[harmonic transition-state theory on r2SCAN+rVV10//rev-vdW-DF2] bond scission in Al(CH₃)₃* to give Al(CH₃)₂* and CH₃* on the IrAl(110) slab terminated by Al and Ir and precovered with iridium at 15.6 atoms/nm², slab cell with a surface area of 1.02 nm² (remark: the same calculation in rev-vdW-DF2 missed its lab check on clean surfaces' barriers; an adsorbed state may be short-lived; no saddle, as the path falls straight to the products; may be too fast, as any rise to the separated fragments isn't counted; a reactant or product has no intact minimum): log10 of the backward rate constant in s⁻¹ (300 °C, per site at unit coverages) = 10.2
[HSE06 hybrid DFT] bilayer model 2 of a-SiO₂ on top of a-InGaZnO₄, added F atom (bonded to 1 Si at 1.64 Å and 1 In at 2.30 Å with an angle of 130°; 0.5 Å into the amorphous SiO2 from the interface) at an O vacancy with added F (charge +1; 0.5 Å into the amorphous SiO2 from the interface) in a stack (remark: one small model of the interface; includes a wider rearrangement of the stack): intrinsic-atomic-orbital (IAO) charge of F (ground state) = -0.50 e
[optB88-vdW//rev-vdW-DF2] Cu(cyclo[CCHCHCHCH])(ads) on copper (111) (remark: the same calculation in rev-vdW-DF2 missed its lab check; an adsorbate's ring lies on the surface, and has nearly left its metal): formation energy (against Cu(s), CH4(g) and H2(g)) = 6.74 eV
[r2SCAN on HSE06 geometries] HfZrO4 (Pc), Pt on Hf's site, polar orthorhombic phase, Hf and Zr in alternate (001) planes, charge -1, spin 1/2, about C1 symmetry, nucleus: Zr with 7 O at 2.03 to 2.28 Å, 3.22 Å from the atom with the most spin (remark: hardly checked against measurements for such a metal; the isotropic part lacks core polarization; in a test radical the isotropic part was over 25% off the all-electron value): axial ⁹¹Zr hyperfine coupling b (A∥ = a + 2b) = 0.19 MHz
[RPBE//rev-vdW-DF2] atomic oxygen bound to Rh(211) in the presence of 1.7 preadsorbed acac ligands per nm², 1.78 nm² cell, acac: acetylacetonate (remark: the same calculation in rev-vdW-DF2 missed its lab check on clean surfaces): formation energy (against H2O(g) and H2(g)) = 0.36 eV
[PBE0-D3(BJ)] gaseous [IrCl(CO)2]2: dipole moment = 0.05 D
[r2SCAN meta-GGA] Cl substituting for Si at the coincidence interface of B20 CoSi(001) with Ru(0001), minimum-energy site, one solute / 0.96 nm², 5:15 surface supercell match, θ = 11.6°, Ru strains 2.5% and -1.4% (remark: an idealized interface, with no sites tried inside the Ru; r2SCAN probably overstates its magnetism; may not be fully relaxed; the host has moments that may be an artifact; the interface was relaxed in a higher electronic state): shortest Cl-Co distance from the solute = 2.11 Å, shortest Cl-Ru distance from the solute = 2.36 Å, shortest Cl-Si distance from the solute = 2.73 Å, Bader charge of the Cl solute = -0.55 e, Voronoi volume of the Cl solute = 13.1 Å³
[ωB97M-V/SMD//B3LYP-D4] INT1 for aqueous H₃PO₄/H₃O⁺ cleavage of the Si-N bond in Si(NHSiH₃)(OH)₂-NHSiH₃, a silicon nitride cluster model, 3 further explicit waters, etchant at 1 mol/L, its parts already together, associative path; at this point: adduct: Si-N Wiberg bond order (bond to the leaving group) = 0.72, intrinsic atomic orbital charge on the central Si = 1.80 e, intrinsic atomic orbital charge on the leaving N = -1.17 e
[r2SCAN+rVV10] otherwise clean InP(111)A-2×2, reaction AsH3(g) + Cl* → AsH2* + HCl(g) (exchange with a surface group; the molecule's H atom bonds to the surface group's Cl atom, and the rest of the molecule stays on the surface) at a surface In atom, a neighbouring P bears H, 1.80 nm² cell (remark: the saddle may be that of another motion): zero-point correction to the activation barrier (from the adsorbed state) = -0.05 eV, zero-point correction to the transition-state energy (relative to the separated reactants) = 0.00 eV
[r2SCAN on HSE06 geometries] Ge (germanium), interstitial manganese (Mnᵢ), at the measured lattice, charge +2, spin 5/2, about Td symmetry, nucleus: Mn with 10 Ge at 2.57 to 2.88 Å, part of the defect and with the most spin: net spin on the atom (in its Voronoi cell) = 4.184 electrons
[TASK] arsenic vacancy (V_As) close to the interface of gallium-terminated GaAs(001) with Al₂O₃, depth 7.6 Å into GaAs from interface 1 (top cation-terminated GaAs(001)/Al₂O₃ interface), bonded to 4 Ga (remark: one site in one model; the defect moves or rebonds away from this site; not converged with the cell's size; the same calculation in HSE06 missed its lab check): transition level above valence band of GaAs (-1/-3) = 0.95 eV
[r2SCAN meta-GGA] Ag₃Sn (Pmmn), Strukturbericht D0_a, b < c < a setting, stretched along [100] under uniaxial stress: volume change (at 1% tensile strain) = 0.3 %, volume change (at 2.5% tensile strain) = 0.7 %, volume change (at 5% tensile strain) = 1.2 %, volume change (at 7.5% tensile strain) = 1.7 %, volume change (at 8.8% tensile strain) = 1.9 %, volume change (at 9.3% tensile strain) = 2.0 %